Simulation summary

Task: estimate the r²SCAN result for the Cs4IrO4 (010) surface (C2/m, monoclinic) (10.0 Å film).
Answer: max. atomic spin moment ms 1.657 μB

Q: What does HSE06 give for the point defect Re_Al (site 3 of 3) in aluminium tetraoxycarbide (Cmc21, orthorhombic) (1 in 16) (remark: doubtful: two programs disagree under PBEsol)?
A: The max. atomic spin moment ms is 0.856 μB.

Q: What does vdW-DF-cx give for CuB2SnO6 (P-1, triclinic)?
A: The max. atomic spin moment ms is 0.620 μB.

Task: estimate the PBEsol result for the PuRu2Si2 (100) surface (I4/mmm, tetragonal) (6.1 Å film) (remark: doubtful: the result may have an error that comes from the set-up or the analysis).
Answer: max. atomic spin moment ms 5.021 μB

Q: What does TM give for Cr2Ag2SbS6 (C2/m, monoclinic)?
A: The max. atomic spin moment ms is 2.740 μB.

Task: estimate the TASK result for the Rb2ReI6 (111) surface (Fm-3m, cubic) (6.5 Å film) (remark: not the ground state).
Answer: max. atomic spin moment ms 2.858 μB

Task: estimate the r²SCAN result for the CsScMnBr6 (11-20) surface (P312, trigonal) (10.2 Å film).
Answer: max. atomic spin moment ms 4.595 μB

Task: estimate the HSE06 result for VBiO3 (Pnma, orthorhombic).
Answer: max. atomic spin moment ms 1.659 μB

Q: What does HLE17 give for M'-type gadolinium orthotantalate?
A: The max. atomic spin moment ms is 6.661 μB.

Task: estimate the vdW-DF2 result for the Rb2NiCl5 (100) surface (I4mm, tetragonal) (7.0 Å film).
Answer: max. atomic spin moment ms 0.657 μB

Task: estimate the LDA result for a 2D sheet of CuS2C2O6F6 (P-1, triclinic) (2 layers).
Answer: max. atomic spin moment ms 0.000 μB

Q: What does HSE06 give for LaFeSnN (P4/nmm, tetragonal)?
A: The max. atomic spin moment ms is 2.821 μB.

Task: estimate the HSE06 result for the point defect Cl_O (next to 1 Co, 1 Cu and 2 Ni) in CuCoNiO4 (Imma, orthorhombic) (1 in 16) (remark: doubtful: the cells may be in different spin or electronic states, so their differences needn't come from the stated change).
Answer: max. atomic spin moment ms 1.478 μB

Q: What does r²SCAN give for CsCr5S8 (C2/m, monoclinic) (remark: not the ground state)?
A: The max. atomic spin moment ms is 2.927 μB.

Task: estimate the r²SCAN+rVV10 result for a 2D sheet of Mn2GeI6 (P-31m, trigonal) (2 layers) (remark: not the ground state).
Answer: max. atomic spin moment ms 4.632 μB

Q: What does r²SCAN give for Sr2CuP2O8 (C2/m, monoclinic) (remark: not the ground state)?
A: The max. atomic spin moment ms is 0.700 μB.

Task: estimate the rVV10 result for S substituting for Br (site 2 of 2) in FeZrBr6 (C2/m) (1 in 24) (remark: doubtful: the run may have ended in a false, metastable or unconverged electronic or spin state).
Answer: max. atomic spin moment ms 3.463 μB

Q: What does r²SCAN give for the point defect Bi_Cu (q = 0) in Cs5CuBi2 (R-3m, rhombohedral) (32-atom cell)?
A: The max. atomic spin moment ms is 0.369 μB.

Task: estimate the PBEsol result for Hg6Zn11FeSe18 (P31m, trigonal) (remark: doubtful: the moment doesn't fit the electron count, so bands are partly filled on this k-mesh).
Answer: max. atomic spin moment ms 3.232 μB

Task: estimate the HSE06 result for the point defect Mo_Bi (site 2 of 2) in bismuth orthotantalate (P-1, triclinic) (1 in 4) (remark: doubtful: differences from other cells or methods may come from unequal k-meshes, smearings or other settings).
Answer: max. atomic spin moment ms 1.895 μB

Q: What does r²SCAN give for the point defect Ni_Co in Mn7Co (Fm-3m, cubic) (1 in 4) (remark: doubtful)?
A: The max. atomic spin moment ms is 2.637 μB.

Q: What does HSE06 give for the point defect Lu_Sr in tetragonal strontium tungsten oxide (10% Lu) (remark: doubtful: differences from other cells or methods may come from unequal k-meshes, smearings or other settings)?
A: The max. atomic spin moment ms is 0.093 μB.

Task: estimate the PBEsol+SOC result for UV2O6 (P-31m, trigonal).
Answer: max. atomic spin moment ms 1.285 μB and maximum absolute m_orb over all atomic sites 1.377 μB

Task: estimate the HISS result for cesium nickel tribromide (P63/mmc, hexagonal).
Answer: max. atomic spin moment ms 1.690 μB